wolframite-type WNiO4, antimony dopant on a tungsten site, 25% Sb-doped
functional: PBEsol
remark: not the ground state
net magnetic moment of the simulation cell (spin only): 7 μ_B
maximum spin magnetic moment on a single atom: 1.493 μ_B

monoclinic VMgCaO4F (C2/c, monoclinic), yttrium dopant on a calcium site, sublattice concentration 1/4
functional: PBEsol
net magnetic moment of the simulation cell (spin only): 1 μ_B
maximum spin magnetic moment on a single atom: 0.518 μ_B

rhombohedral CuRhIrBa (R3m, rhombohedral), neutral copper vacancy, simulation box of 32 atoms
functional: PBEsol
remark: doubtful
net magnetic moment of the simulation cell (spin only): 5.342 μ_B

geikielite (TiMgO3) (R-3, rhombohedral), zinc dopant on a titanium site, sublattice concentration 1/8
functional: MVS
net magnetic moment of the simulation cell (spin only): 2 μ_B
maximum spin magnetic moment on a single atom: 0.292 μ_B

trigonal Sr3Ga3Ge2TaO14 (P321, trigonal), neutral germanium vacancy, simulation box of 46 atoms
functional: PBEsol
net magnetic moment of the simulation cell (spin only): 2 μ_B
maximum spin magnetic moment on a single atom: 0.937 μ_B

Bi3SbS3Te3 (Cm), neutral Cu interstitial, 30-atom cell
functional: rVV10
remark: doubtful
net magnetic moment of the simulation cell (spin only): 0.369 μ_B
maximum spin magnetic moment on a single atom: 0.036 μ_B

MoGe5N8 (Pmna), far pair
functional: MS0
net magnetic moment of the simulation cell (spin only): 3.926 μ_B
maximum spin magnetic moment on a single atom: 1.608 μ_B

rhombohedral Zn2Cd2S3Se (R3m, rhombohedral), antimony dopant on a cadmium site (site 1 of 2), sublattice concentration 1/8
functional: TM
net magnetic moment of the simulation cell (spin only): 0.926 μ_B
maximum spin magnetic moment on a single atom: 0.218 μ_B

rhombohedral TaLa2KO6 (R3, rhombohedral), tungsten dopant on a tantalum site, sublattice concentration 1/4
functional: r2SCAN+D3(BJ)-ATM
net magnetic moment of the simulation cell (spin only): 1 μ_B
maximum spin magnetic moment on a single atom: 0.434 μ_B

Fe8Al (I4/mmm), neutral Al-on-Fe antisite (next to 2 Al and 12 Fe), 27-atom cell
functional: HSE06
remark: doubtful
net magnetic moment of the simulation cell (spin only): 63.09 μ_B

wurtzite-stannite ZnCu2GeS4, titanium dopant on a copper site, sublattice concentration 1/8
functional: PBEsol
remark: doubtful: the cells may differ in a second way, such as a distortion that only some of them made, so their differences needn't come from the stated change
net magnetic moment of the simulation cell (spin only): 1 μ_B
maximum spin magnetic moment on a single atom: 0.489 μ_B

Ag3Cu3P2S8 (P1), Zn substituting for Cu (site 2 of 3), 1 in 6
functional: r2SCAN
net magnetic moment of the simulation cell (spin only): 1 μ_B
maximum spin magnetic moment on a single atom: 0.220 μ_B